Relaxed structures from a DFT study of Cr on Al's site in Ga7AlAs8 (F-43m)

They can include metastable forms and reference structures, such as a clean host or a free molecule. Learned potentials proposed many of the starting structures, and made any amorphous part.

A periodic cell (Al3As32CrGa28, charge +3), relaxed in r2SCAN:
64
Lattice="0 11.3396 0 -11.3396 0 0 0 0 11.3396" pbc="T T T"
As -7.086 1.427 1.418
As -1.408 1.421 1.408
As -9.908 4.251 1.419
As -4.258 4.251 1.404
As -7.086 7.077 1.404
As -1.431 7.098 1.429
As -9.915 9.928 1.409
As -4.238 9.906 1.428
Ga -8.499 0.007 2.815
Ga -2.821 0.018 2.82
Ga -11.328 2.837 2.814
Ga -5.639 2.826 2.823
Ga -2.813 5.637 2.811
Ga -8.509 5.696 2.825
Ga -11.319 8.515 2.821
Ga -5.702 8.526 2.808
As -9.913 1.423 4.242
As -1.43 9.906 4.236
As -4.264 1.407 4.263
As -7.021 4.314 4.302
As -1.404 4.252 4.255
As -9.93 7.071 4.263
As -7.084 9.93 4.257
As -4.387 6.947 4.389
Ga -2.822 2.826 5.636
Ga -8.509 8.511 5.637
Al -11.33 0.005 5.665
Ga -5.673 0.003 5.673
Ga -8.501 2.835 5.684
Cr -5.697 5.638 5.694
Ga -11.332 5.663 5.674
Ga -2.808 8.527 5.704
As -4.303 4.317 7.015
As -7.018 7.031 7.017
As -7.093 1.408 7.092
As -1.42 1.427 7.084
As -9.928 4.242 7.093
As -1.405 7.078 7.086
As -9.908 9.915 7.084
As -4.258 9.929 7.085
Ga -8.51 0.004 8.51
Ga -2.816 0.008 8.499
Ga -11.332 2.825 8.51
Ga -5.684 2.836 8.499
Ga -8.501 5.652 8.5
Ga -2.824 5.697 8.509
Ga -11.328 8.521 8.5
Ga -5.639 8.512 8.509
As -9.928 1.407 9.926
As -4.243 1.425 9.911
As -7.094 4.242 9.926
As -1.419 4.252 9.907
As -9.912 7.094 9.912
As -4.265 7.071 9.928
As -7.085 9.916 9.907
As -1.409 9.928 9.913
Al -5.664 0.006 11.33
Ga -8.511 2.825 11.331
Ga -2.814 2.838 11.328
Al -11.33 5.672 11.331
Ga -5.674 5.662 11.331
Ga -8.499 8.523 11.328
Ga -2.821 8.515 11.317
Ga -11.338 11.337 11.337

A periodic cell (Al3As32CrGa28, charge +3, atomic moments summing to 3.3 μB), relaxed in r2SCAN:
64
Lattice="0 11.3396 0 -11.3396 0 0 0 0 11.3396" pbc="T T T"
Al -11.338 5.67 0.001
Ga -2.828 8.508 0
Al -5.665 11.335 0.002
As -7.095 1.416 1.416
As -1.418 1.408 1.415
As -9.918 4.241 1.417
As -4.249 4.243 1.409
As -7.092 7.086 1.408
As -1.424 7.085 1.423
As -9.928 9.919 1.415
As -4.25 9.91 1.423
Ga -8.501 0.007 2.823
Ga -11.329 2.834 2.823
Ga -5.648 2.827 2.817
Ga -8.508 5.688 2.818
Ga -2.827 5.662 2.825
Ga -5.674 8.507 2.826
Ga 0 8.51 2.824
Ga -2.826 11.335 2.824
As -9.922 1.413 4.25
As -4.249 1.407 4.247
As -1.412 4.245 4.248
As -7.07 4.265 4.243
As -9.931 7.085 4.247
As -7.09 9.924 4.248
As -1.424 9.912 4.248
As -4.282 7.052 4.283
Ga -2.82 2.828 5.647
Ga -8.51 8.518 5.644
Ga -5.658 0.002 5.659
Ga -8.5 2.834 5.665
Ga -11.335 5.677 5.66
Cr -5.684 5.661 5.693
Ga -2.826 8.509 5.672
Al -11.337 11.336 5.66
As -7.088 1.408 7.088
As -1.416 1.414 7.087
As -9.927 4.246 7.087
As -4.241 4.264 7.076
As -7.077 7.101 7.079
As -1.411 7.089 7.092
As -9.92 9.918 7.089
As -4.247 9.925 7.091
Ga -8.503 0.004 8.5
Ga -2.823 0.011 8.5
Ga -11.332 2.832 8.5
Ga -5.665 2.832 8.501
Ga -8.504 5.67 8.501
Ga -2.815 5.687 8.51
Ga -11.326 8.512 8.501
Ga -5.646 8.522 8.512
As -9.924 1.412 9.924
As -4.254 1.41 9.924
As -7.087 4.249 9.923
As -1.414 4.242 9.921
As -9.925 7.082 9.924
As -4.249 7.085 9.926
As -7.094 9.922 9.92
As -1.422 9.915 9.924
Ga -11.336 0.001 11.329
Ga -8.5 2.836 11.329
Ga -2.824 2.833 11.326
Ga -5.659 5.676 11.333
Ga -8.503 8.513 11.326

A periodic cell (Al3As32CrGa28, charge -1, atomic moments summing to 3.2 μB), relaxed in r2SCAN:
64
Lattice="0 11.3396 0 -11.3396 0 0 0 0 11.3396" pbc="T T T"
Al -0.003 5.668 0.002
Ga -2.825 8.504 -0.001
Al -5.664 11.333 0
As -7.092 1.396 1.392
As -1.416 1.42 1.411
As -9.919 4.252 1.417
As -4.244 4.251 1.413
As -7.079 7.092 1.419
As -1.4 7.089 1.407
As -9.922 9.919 1.417
As -4.241 9.93 1.404
Ga -8.507 0 2.833
Ga -5.677 2.807 2.798
Ga 0.001 2.834 2.835
Ga -8.463 5.641 2.846
Ga -2.837 5.704 2.828
Ga -11.327 8.496 2.838
Ga -5.631 8.507 2.831
Ga -2.824 11.335 2.83
As -4.25 1.407 4.239
As -7.047 4.189 4.235
As -1.424 4.255 4.246
As -4.238 7.093 4.239
As -7.082 9.918 4.244
As -1.4 9.927 4.245
As -9.941 1.399 4.251
As -9.895 7.078 4.257
Ga -8.498 2.83 5.63
Ga -2.839 8.508 5.628
Ga -2.855 2.844 5.67
Ga -11.336 5.668 5.666
Cr -5.685 5.671 5.668
Ga -8.47 8.494 5.695
Ga -5.67 11.338 5.669
Al -0.003 11.332 5.665
As -7.094 1.416 7.084
As -1.414 1.42 7.078
As -4.282 4.239 7.091
As -9.902 4.257 7.079
As -7.057 7.102 7.143
As -1.424 7.091 7.076
As -9.923 9.921 7.085
As -4.244 9.923 7.084
Ga -8.506 0.001 8.502
Ga -2.834 0.007 8.499
Ga -11.336 2.846 8.489
Ga -5.662 2.825 8.509
Ga -8.5 5.706 8.507
Ga -2.86 5.669 8.485
Ga -5.682 8.536 8.522
Ga -0.001 8.5 8.502
As -9.93 1.421 9.915
As -4.254 1.404 9.931
As -7.093 4.253 9.918
As -1.417 4.258 9.911
As -9.942 7.085 9.938
As -4.255 7.097 9.926
As -7.092 9.941 9.939
As -1.416 9.924 9.917
Ga 0.001 0 11.337
Ga -8.505 2.835 11.334
Ga -2.834 2.837 11.327
Ga -5.669 5.666 11.337
Ga -8.507 8.502 11.337

A periodic cell (Al3As32CrGa28, charge -3), relaxed in r2SCAN with forces of up to 0.11 eV/Å left:
64
Lattice="0 11.3396 0 -11.3396 0 0 0 0 11.3396" pbc="T T T"
Ga -8.497 2.838 0.002
Ga -2.837 2.834 0.007
Ga -8.503 8.498 0.006
Ga -2.841 8.495 0.001
As -7.075 1.412 1.412
As -1.42 1.412 1.42
As -4.263 4.24 1.427
As -9.923 4.26 1.413
As -7.095 7.075 1.429
As -1.405 7.082 1.405
As -9.923 9.916 1.419
As -4.254 9.931 1.406
Ga -0.008 2.834 2.836
Ga -2.832 5.667 2.829
Ga -5.667 8.504 2.832
Ga -0.001 8.495 2.841
Ga -8.504 11.33 2.836
Ga -2.84 11.334 2.842
Ga -5.727 2.871 2.9
Ga -8.464 5.61 2.9
As -9.925 1.412 4.231
As -4.249 1.418 4.249
As -9.917 7.089 4.25
As -4.206 7.127 4.203
As -1.429 4.241 4.261
As -7.097 9.908 4.259
As -1.405 9.93 4.255
As -6.978 4.358 4.419
Ga -8.479 2.856 5.623
Cr -5.562 5.772 5.565
Al -11.33 0.005 5.658
Ga -2.899 2.87 5.727
Ga -11.335 5.663 5.67
Ga -8.463 8.437 5.728
Ga -2.834 8.504 5.665
Ga -5.673 11.338 5.67
As -4.42 4.356 6.979
As -6.979 6.913 6.979
As -7.088 1.429 7.086
As -1.413 1.411 7.076
As -9.906 4.247 7.086
As -1.428 7.075 7.091
As -9.924 9.923 7.077
As -4.26 9.909 7.094
Ga -0.003 2.838 8.496
Ga -5.626 2.854 8.48
Ga -2.9 5.611 8.463
Ga -8.482 5.709 8.481
Ga -5.727 8.437 8.461
Ga -0.008 8.498 8.502
Ga -8.497 11.334 8.497
Ga -2.838 11.329 8.504
As -9.918 1.419 9.916
As -4.232 1.413 9.925
As -7.089 4.247 9.906
As -1.413 4.26 9.921
As -9.925 7.104 9.924
As -4.25 7.088 9.917
As -7.076 9.922 9.922
As -1.419 9.916 9.923
Ga -11.337 0 11.336
Al -5.658 0.004 11.329
Al -11.331 5.677 11.33
Ga -5.673 5.665 11.335

A periodic cell (Al3As32CrGa28, charge -3, atomic moments summing to 3.1 μB), relaxed in r2SCAN:
64
Lattice="0 11.3396 0 -11.3396 0 0 0 0 11.3396" pbc="T T T"
Ga -2.839 2.834 0.004
Ga -5.671 5.665 -0.001
Al -0.001 5.673 0
Ga -8.502 8.497 0.004
Al -5.663 11.334 -0.001
Ga -0.002 11.334 0.001
As -7.086 1.402 1.394
As -1.413 1.421 1.412
As -9.933 4.249 1.394
As -4.248 4.255 1.422
As -7.081 7.088 1.423
As -1.402 7.09 1.401
As -9.915 9.923 1.412
As -4.246 9.934 1.402
Ga -2.837 0.003 2.836
Ga -5.712 2.838 2.836
Ga -0.005 2.833 2.838
Ga -8.498 5.623 2.835
Ga -2.845 5.711 2.843
Ga -11.333 8.499 2.837
Ga -5.623 8.489 2.843
Ga -8.502 11.331 2.838
As -9.938 1.398 4.243
As -4.249 1.431 4.248
As -7.09 4.245 4.235
As -1.424 4.255 4.246
As -9.903 7.087 4.248
As -4.249 7.085 4.248
As -7.08 9.912 4.245
As -1.402 9.934 4.245
Ga -8.496 2.84 5.617
Ga -2.844 8.49 5.621
Ga -2.837 2.838 5.711
Cr -5.673 5.666 5.678
Ga 0 5.665 5.669
Ga -8.498 8.501 5.711
Ga -5.671 11.335 5.67
Al -0.001 11.334 5.661
As -7.078 1.438 7.076
As -1.395 1.403 7.086
As -4.234 4.242 7.095
As -9.897 4.258 7.075
As -7.095 7.104 7.096
As -1.423 7.089 7.079
As -9.933 9.941 7.087
As -4.246 9.912 7.078
Ga -8.496 0.01 8.495
Ga -11.326 2.84 8.494
Ga -5.62 2.837 8.496
Ga -2.835 5.624 8.498
Ga -8.499 5.715 8.497
Ga -5.71 8.502 8.498
Ga -0.005 8.497 8.502
Ga -2.839 11.331 8.501
As -9.916 1.42 9.916
As -4.244 1.397 9.938
As -1.395 4.248 9.933
As -7.077 4.259 9.896
As -9.938 7.092 9.937
As -4.248 7.087 9.903
As -7.088 9.94 9.932
As -1.414 9.923 9.914
Ga -8.495 2.84 11.325
Ga -2.838 8.499 11.333

A periodic cell (Al3As32CrGa28, charge -2, atomic moments summing to 3.8 μB), relaxed in r2SCAN:
64
Lattice="0 11.3396 0 -11.3396 0 0 0 0 11.3396" pbc="T T T"
Al -0.003 5.67 0
Al -5.665 11.333 0.001
As -7.088 1.403 1.393
As -1.418 1.414 1.419
As -9.933 4.248 1.394
As -4.25 4.249 1.425
As -7.087 7.085 1.427
As -1.403 7.088 1.402
As -9.923 9.917 1.416
As -4.248 9.931 1.402
Ga -2.839 0 2.837
Ga -11.337 2.835 2.834
Ga -5.712 2.838 2.834
Ga -8.497 5.622 2.836
Ga -2.842 5.715 2.84
Ga -11.336 8.498 2.837
Ga -5.619 8.492 2.842
Ga -8.501 11.338 2.832
As -9.94 1.395 4.247
As -1.426 4.25 4.248
As -7.083 4.251 4.236
As -7.087 9.909 4.247
As -1.404 9.932 4.247
As -4.252 1.429 4.251
As -9.907 7.084 4.251
As -4.251 7.082 4.25
Ga -8.49 2.846 5.608
Ga -2.843 8.492 5.617
Ga -2.834 2.838 5.71
Ga -11.337 5.667 5.667
Cr -5.67 5.67 5.684
Ga -8.499 8.502 5.71
Ga -5.669 11.337 5.666
Al -0.003 11.333 5.663
As -7.081 1.437 7.077
As -1.395 1.402 7.088
As -4.23 4.244 7.092
As -9.898 4.255 7.078
As -7.092 7.109 7.094
As -1.426 7.086 7.083
As -9.934 9.941 7.088
As -4.248 9.911 7.085
Ga -8.494 0.01 8.492
Ga -11.325 2.842 8.492
Ga -5.614 2.843 8.49
Ga -2.833 5.625 8.497
Ga -8.494 5.725 8.491
Ga -11.338 8.5 8.499
Ga -5.709 8.504 8.499
Ga -2.834 11.337 8.5
As -9.917 1.418 9.916
As -4.248 1.395 9.939
As -1.396 4.246 9.932
As -7.08 4.257 9.897
As -9.941 7.089 9.941
As -4.252 7.083 9.907
As -7.089 9.941 9.932
As -1.417 9.916 9.921
Ga -11.337 0 11.335
Ga -8.494 2.843 11.324
Ga -2.835 2.834 11.337
Ga -5.669 5.668 11.337
Ga -8.5 8.501 11.338
Ga -2.838 8.498 11.334

A periodic cell (Al3As32CrGa28, atomic moments summing to 2.6 μB), relaxed in r2SCAN:
64
Lattice="0 11.3396 0 -11.3396 0 0 0 0 11.3396" pbc="T T T"
Ga -8.502 2.833 0
Al -0.001 5.675 0
Al -5.661 11.334 -0.001
As -7.084 1.417 1.416
As -1.411 1.422 1.412
As -9.918 4.251 1.417
As -4.245 4.256 1.415
As -7.078 7.091 1.416
As -1.403 7.095 1.403
As -9.915 9.925 1.411
As -4.239 9.932 1.403
Ga -8.502 0.003 2.834
Ga -2.824 0.002 2.824
Ga -11.332 2.833 2.834
Ga -5.66 2.843 2.838
Ga -8.492 5.676 2.838
Ga -2.82 5.691 2.819
Ga -11.334 8.511 2.823
Ga -5.642 8.516 2.82
As -4.247 1.412 4.247
As -1.416 4.255 4.245
As -9.924 7.087 4.248
As -4.234 7.101 4.231
As -7.079 9.919 4.245
As -1.403 9.932 4.239
As -9.931 1.403 4.252
As -7.094 4.241 4.29
Ga -2.822 8.515 5.641
Ga -5.669 -0.001 5.668
Ga -8.518 2.817 5.669
Ga -2.841 2.845 5.661
Ga -11.337 5.666 5.669
Cr -5.661 5.681 5.652
Ga -8.491 8.495 5.66
Al -0.001 11.334 5.662
As -7.089 1.409 7.088
As -1.418 1.419 7.084
As -9.925 4.247 7.089
As -4.296 4.246 7.093
As -7.093 7.042 7.094
As -1.417 7.091 7.077
As -9.917 9.918 7.085
As -4.246 9.919 7.078
Ga -2.834 0.002 8.501
Ga -5.67 2.817 8.517
Ga 0 2.833 8.502
Ga -8.519 5.666 8.519
Ga -2.839 5.676 8.491
Ga -11.335 8.502 8.502
Ga -5.66 8.496 8.492
Ga -8.504 11.337 8.503
As -9.922 1.415 9.922
As -4.252 1.404 9.93
As -7.088 4.246 9.925
As -1.417 4.251 9.916
As -9.931 7.085 9.93
As -4.248 7.087 9.925
As -7.086 9.918 9.916
As -1.412 9.925 9.915
Ga -11.336 0 11.336
Ga -2.834 2.833 11.332
Ga -5.67 5.666 11.337
Ga -8.502 8.502 11.334
Ga -2.824 8.511 11.334

A periodic cell (Al7As64CrGa56, charge +1, atomic moments summing to 2 μB), relaxed in r2SCAN:
128
Lattice="-11.3396 0 11.3396 0 11.3396 11.3396 -11.3396 11.3396 0" pbc="T T T"
Ga 0.001 0 0
Ga -2.839 2.84 0.004
Ga -5.669 5.672 0.008
Ga -8.501 8.502 0.005
As -1.416 1.418 1.416
As -4.254 4.255 1.423
As -7.085 7.087 1.423
As -9.922 9.924 1.419
Ga -2.837 0.006 2.84
Ga -5.675 2.837 2.837
Ga -0.004 2.839 2.84
Ga -8.503 5.665 2.836
Ga -11.335 8.501 2.84
Ga -8.5 11.338 2.84
As -12.753 9.926 4.246
As -9.921 12.759 4.249
As -4.255 1.422 4.256
As -7.085 4.256 4.255
As -1.423 4.255 4.255
As -9.917 7.086 4.255
As -4.255 7.086 4.255
As -7.085 9.917 4.254
Ga -5.669 0.006 5.672
Ga -8.502 2.836 5.664
Ga -11.332 5.67 5.67
Al -5.669 5.671 5.67
Ga -0.007 5.671 5.671
Ga -14.163 8.515 5.684
Ga -8.503 8.504 5.676
Al -11.338 11.342 5.677
Ga -5.668 11.331 5.67
Ga -14.176 14.176 5.676
Ga -8.51 14.168 5.688
As -7.085 1.422 7.086
As -9.916 4.255 7.086
As -4.254 4.256 7.085
As -12.75 7.089 7.086
As -7.084 7.085 7.084
As -1.422 7.087 7.087
As -15.591 9.926 7.088
As -9.923 9.925 7.087
As -4.253 9.917 7.086
As -12.754 12.757 7.086
As -7.086 12.751 7.087
As -9.926 15.595 7.089
Ga -8.501 0.006 8.502
Ga -11.336 2.84 8.5
Ga -14.164 5.689 8.514
Ga -8.503 5.676 8.504
Ga -16.996 8.514 8.514
Ga -11.333 8.51 8.509
Ga -5.675 8.504 8.504
Ga -0.004 8.502 8.502
Ga -14.169 11.346 8.509
Ga -8.509 11.334 8.51
Ga -2.839 11.339 8.5
Ga -17.003 14.176 8.504
Ga -11.344 14.171 8.509
Ga -5.687 14.168 8.511
Ga -14.175 17.005 8.504
Ga -8.511 16.998 8.512
As -9.924 1.419 9.923
As -12.755 4.248 9.924
As -7.084 4.255 9.917
As -15.594 7.089 9.927
As -9.923 7.089 9.924
As -4.254 7.086 9.918
As -18.433 9.927 9.926
As -12.757 9.922 9.923
As -7.086 9.925 9.923
As -1.418 9.926 9.922
As -15.592 12.757 9.925
As -9.922 12.758 9.923
As -4.249 12.759 9.923
As -12.755 15.594 9.924
As -7.087 15.596 9.927
As -9.924 18.433 9.925
Ga -8.5 2.839 11.336
Al -11.338 5.679 11.34
Ga -5.668 5.67 11.333
Ga -14.17 8.509 11.345
Ga -8.508 8.51 11.336
Ga -2.838 8.501 11.336
Al -17.002 11.342 11.341
Ga -11.338 11.339 11.338
Al -5.677 11.341 11.339
Ga -14.168 14.17 11.334
Ga -8.508 14.171 11.344
Al -11.339 17.003 11.34
As -9.923 4.246 12.757
As -12.755 7.088 12.755
As -7.084 7.088 12.752
As -15.591 9.925 12.755
As -9.922 9.923 12.758
As -4.244 9.927 12.754
As -18.431 12.759 12.759
As -12.755 12.755 12.756
As -7.086 12.757 12.755
As -15.589 15.594 12.753
As -9.922 15.594 12.755
As -12.755 18.433 12.756
Ga -14.175 5.677 14.176
Ga -8.513 5.688 14.166
Ga -17.002 8.505 14.175
Ga -11.343 8.508 14.171
Ga -5.682 8.516 14.165
Ga -14.169 11.334 14.169
Ga -8.507 11.344 14.17
Ga -16.991 14.169 14.169
Ga -11.333 14.17 14.168
Ga -14.167 16.997 14.169
As -9.927 7.088 15.596
As -12.755 9.925 15.592
As -7.086 9.927 15.594
As -15.591 12.752 15.592
As -9.923 12.757 15.592
As -18.414 15.61 15.607
As -12.751 15.594 15.59
As -15.609 18.415 15.61
Ga -14.174 8.505 17.003
Ga -8.513 8.515 16.997
Al -11.34 11.342 17.002
Ga -14.168 14.17 16.992
Cr -17.006 17.005 17.008
As -9.925 9.927 18.435
As -12.757 12.759 18.43
As -15.605 15.61 18.415
As -18.407 18.411 18.408

A periodic cell (Al7As64CrGa56, charge -1, atomic moments summing to 3.2 μB), relaxed in r2SCAN:
128
Lattice="-11.3396 0 11.3396 0 11.3396 11.3396 -11.3396 11.3396 0" pbc="T T T"
As -1.413 1.419 1.413
As -4.249 4.256 1.412
As -7.087 7.088 1.41
As -9.924 9.913 1.416
Ga -5.667 2.84 2.834
Ga -8.509 5.675 2.832
Ga -14.166 11.337 2.829
As -4.246 1.419 4.249
As -7.089 4.259 4.251
As -1.403 4.256 4.25
As -9.935 7.087 4.252
As -4.252 7.089 4.252
As -12.758 9.925 4.26
As -7.088 9.926 4.25
As -9.922 12.753 4.256
Ga -8.507 2.839 5.67
Ga -2.826 2.839 5.667
Al -5.667 5.671 5.667
Ga -8.509 8.505 5.664
Ga -17.005 11.34 5.669
Al -11.338 11.341 5.666
As -7.088 1.418 7.089
As -9.931 4.257 7.084
As -4.247 4.257 7.085
As -12.782 7.086 7.087
As -7.086 7.088 7.081
As -1.403 7.088 7.085
As -15.589 9.93 7.095
As -9.925 9.922 7.084
As -4.25 9.925 7.086
As -12.744 12.766 7.086
As -7.081 12.762 7.087
As -9.883 15.597 7.076
Ga -5.667 2.839 8.504
Ga -8.505 5.67 8.502
Ga -17.023 8.529 8.525
Ga -11.35 8.498 8.495
Ga -5.666 8.503 8.503
Ga -8.501 11.342 8.497
Ga -14.172 11.351 8.5
Ga -11.319 14.193 8.493
Ga -5.637 14.153 8.519
Ga -14.166 17.013 8.504
As -9.929 1.419 9.918
As -12.743 4.259 9.934
As -7.088 4.253 9.925
As -15.586 7.093 9.917
As -9.923 7.09 9.917
As -4.247 7.088 9.925
As -18.429 9.945 9.939
As -12.757 9.927 9.92
As -7.086 9.922 9.916
As -1.413 9.917 9.918
As -4.248 12.732 9.944
As -15.588 12.765 9.924
As -9.919 12.762 9.921
As -12.747 15.596 9.92
As -7.078 15.592 9.909
As -9.91 18.417 9.912
Ga -14.169 2.835 11.332
Ga -8.512 2.83 11.339
Al -11.337 5.673 11.338
Ga -14.174 8.502 11.34
Ga -8.499 8.501 11.339
Al -17.002 11.339 11.336
Ga -11.337 11.341 11.34
Al -5.676 11.338 11.341
Ga -14.175 14.188 11.343
Ga -8.501 14.188 11.334
Ga -17.006 17.01 11.346
Al -11.336 17.017 11.336
Ga -14.166 19.846 11.345
Ga -11.338 22.676 11.337
As -9.932 4.256 12.741
As -4.247 9.941 12.738
As -18.432 12.731 12.729
As -12.75 7.09 12.759
As -7.085 7.088 12.758
As -15.589 9.924 12.758
As -9.917 9.925 12.758
As -12.757 12.763 12.756
As -7.087 12.766 12.753
As -15.598 15.591 12.768
As -9.928 15.597 12.756
As -12.763 18.415 12.762
Ga -14.169 5.671 14.174
Ga -17.011 8.506 14.171
Ga -11.324 8.497 14.184
Ga -5.658 8.528 14.156
Ga -19.85 11.341 14.167
Ga -14.174 11.341 14.18
Ga -8.502 11.35 14.177
Ga -17.036 14.145 14.151
Ga -22.668 14.172 14.168
Ga -11.354 14.191 14.183
Ga -19.828 16.974 14.17
Ga -14.219 17.04 14.204
Ga -11.354 19.846 14.171
As -18.405 15.572 15.535
As -9.893 7.085 15.592
As -12.751 9.92 15.591
As -7.087 9.932 15.587
As -15.59 12.762 15.589
As -9.928 12.767 15.59
As -12.789 15.595 15.6
As -15.655 18.463 15.594
Ga -14.168 8.504 17.011
Ga -17.007 11.348 17.006
Al -11.335 11.339 17.006
Ga -19.807 14.184 16.966
Ga -14.194 14.174 17.05
Ga -22.654 17.012 17.008
Cr -17.012 16.98 17.014
Ga -11.363 17.012 17.009
Ga -19.822 19.848 17.033
Ga -14.203 19.838 16.988
As -9.925 9.932 18.42
As -12.745 12.744 18.421
As -18.372 18.482 18.42
As -15.593 15.564 18.464
Ga -14.166 11.342 19.845
Ga -8.51 11.339 19.846
Ga -11.35 14.175 19.844
Ga -19.791 17.045 19.811
Ga -14.189 16.973 19.844
Ga -22.662 19.847 19.844
Ga -17.006 17.014 22.666
Ga -19.845 19.846 22.669

A periodic cell (Al7As64CrGa56, charge -2, atomic moments summing to 3.7 μB), relaxed in r2SCAN:
128
Lattice="-11.3396 0 11.3396 0 11.3396 11.3396 -11.3396 11.3396 0" pbc="T T T"
As -1.418 1.419 1.418
As -4.251 4.252 1.408
As -7.088 7.09 1.407
As -9.922 9.923 1.418
Ga -5.665 2.833 2.832
Ga -8.507 5.675 2.831
As -7.089 9.933 4.25
As -4.252 1.41 4.252
As -7.088 4.253 4.252
As -1.408 4.253 4.251
As -9.931 7.089 4.251
As -4.253 7.088 4.253
As -12.743 9.938 4.256
As -9.935 12.746 4.257
Ga -8.507 2.832 5.674
Ga -2.832 2.833 5.665
Al -5.669 5.669 5.669
Ga -8.506 8.508 5.665
Al -11.338 11.34 5.665
As -7.087 1.409 7.088
As -9.931 4.252 7.088
As -4.252 4.253 7.088
As -12.778 7.085 7.084
As -7.086 7.087 7.086
As -1.407 7.09 7.089
As -15.593 9.899 7.085
As -9.922 9.923 7.087
As -4.25 9.933 7.089
As -12.755 12.756 7.086
As -7.083 12.778 7.085
As -9.9 15.595 7.086
Ga -5.673 2.832 8.508
Ga -8.506 5.666 8.507
Ga -2.831 5.675 8.507
Ga -11.348 8.493 8.492
Ga -5.665 8.508 8.506
Ga -14.186 11.331 8.492
Ga -8.491 11.349 8.492
Ga -11.33 14.187 8.492
As -9.921 1.419 9.922
As -12.743 4.258 9.935
As -7.088 4.252 9.931
As -15.594 7.086 9.9
As -9.922 7.088 9.923
As -4.251 7.089 9.931
As -18.422 9.936 9.934
As -12.759 9.919 9.92
As -7.087 9.923 9.922
As -1.418 9.923 9.922
As -4.257 12.745 9.936
As -15.591 12.756 9.924
As -9.919 12.76 9.92
As -12.755 15.593 9.923
As -7.085 15.595 9.9
As -9.935 18.423 9.934
Ga -11.339 0.002 11.339
Al -11.338 5.666 11.34
Ga -14.187 8.493 11.331
Ga -8.491 8.493 11.349
Al -17.015 11.34 11.34
Ga -11.338 11.338 11.339
Al -5.665 11.34 11.339
Ga -19.851 14.169 11.349
Ga -14.185 14.187 11.349
Ga -8.492 14.187 11.33
Al -11.339 17.015 11.339
Ga -14.167 19.852 11.35
Ga -17.007 17.009 11.361
As -9.934 4.258 12.745
As -4.256 9.937 12.744
As -18.421 12.746 12.744
As -12.743 18.423 12.743
As -12.755 7.088 12.756
As -7.083 7.085 12.778
As -15.591 9.924 12.756
As -9.919 9.919 12.76
As -12.758 12.758 12.759
As -7.086 12.757 12.755
As -15.592 15.595 12.78
As -9.923 15.593 12.756
Ga -14.172 5.667 14.172
Ga -17.013 8.509 14.171
Ga -11.33 8.492 14.188
Ga -14.186 11.35 14.187
Ga -8.491 11.33 14.187
Ga -19.851 11.352 14.167
Ga -22.669 14.169 14.167
Ga -17.06 14.191 14.19
Ga -11.348 14.187 14.186
Ga -19.829 16.96 14.189
Ga -14.188 17.063 14.189
Ga -16.957 19.831 14.188
Ga -11.349 19.852 14.167
Ga -14.168 22.671 14.168
As -9.9 7.085 15.595
As -12.756 9.924 15.591
As -7.084 9.9 15.594
As -15.594 12.781 15.595
As -9.923 12.756 15.592
As -18.431 15.591 15.591
As -12.779 15.595 15.593
As -15.589 18.432 15.589
Ga -14.171 8.509 17.014
Al -11.339 11.34 17.015
Ga -17.008 11.361 17.008
Ga -19.829 14.189 16.959
Ga -22.658 17.011 17.01
Cr -17.005 17.008 17.007
Ga -11.36 17.01 17.008
Ga -14.187 19.831 16.957
Ga -17.008 22.658 17.009
Ga -14.189 14.191 17.061
Ga -19.828 19.83 17.061
As -9.933 9.936 18.423
As -12.743 12.746 18.421
As -15.59 15.591 18.432
As -18.427 18.428 18.427
Ga -16.958 14.189 19.83
Ga -14.188 16.96 19.83
Ga -19.828 17.063 19.829
Ga -17.061 19.829 19.829
Ga -14.167 11.352 19.851
Ga -11.349 14.169 19.851
Ga -22.669 19.853 19.852
Ga -19.851 22.672 19.851
Ga -14.167 14.169 22.669
Ga -17.009 17.011 22.657
Ga -19.851 19.853 22.669
